DFT results

Q: What does rev-vdW-DF2 give for a sheet of iron bromide (FeBr2)?
A: The mean density of states in a window of roughly ±0.2 eV centred on E_F is 0.940 states/eV per atom, the spin polarization near E_F is -100 % and the max. atomic spin moment m_s is 3.452 μB.

Q: What does DFT (LDA) give for a sheet of indium telluride (In2Te3) (bilayer, one layer rotated by 180°, Te directly above Te)?
A: The mean density of states in a window of roughly ±0.2 eV centred on E_F is 0.466 states/eV per atom.

Task: estimate the DFT-r2SCAN result for a sheet of vanadium sulfide (VS2) (180°-twisted bilayer, S-on-V stacking).
Answer: mean density of states in a window of roughly ±0.2 eV centred on E_F 0.114 states/eV per atom, spin polarization near E_F -46.68 % and max. atomic spin moment m_s 0.950 μB

Task: estimate the MS2 result for a sheet of cobalt telluride (CoTe2) (bilayer, one layer rotated by 180°, Te directly above Te).
Answer: mean density of states in a window of roughly ±0.2 eV centred on E_F 0.433 states/eV per atom

Task: estimate the DFT (LDA) result for a sheet of Ti2Te2P (parallel-stacked bilayer, Te on top of Te).
Answer: mean density of states in a window of roughly ±0.2 eV centred on E_F 0.476 states/eV per atom

Q: What does DFT (LDA) give for a sheet of HfSeTe (180°-twisted bilayer, Te-on-Hf stacking)?
A: The mean density of states in a window of roughly ±0.2 eV centred on E_F is 0.219 states/eV per atom.

Q: What does rev-vdW-DF2 give for a sheet of zirconium telluride (ZrTe2) (parallel-stacked bilayer, Te on top of Te)?
A: The mean density of states in a window of roughly ±0.2 eV centred on E_F is 0.317 states/eV per atom.

Task: estimate the PW91 result for a sheet of BiInPBr (180°-twisted bilayer, Bi-on-P stacking) (remark: doubtful).
Answer: mean density of states in a window of roughly ±0.2 eV centred on E_F 0.202 states/eV per atom